With r²SCAN, we obtain for BaLa6Al2ThN6 (No. 38) a calculated band gap of 0.0 eV.